* ruthenium (space group #194), Pt randomly substituted for Ru, 3.1 for every 100 atomic sites of the perfect crystal: DFT (PBEsol) closest Pt···Pt contact 2.67 Å, closest Pt···Ru contact 2.63 Å, closest Ru···Ru contact 2.57 Å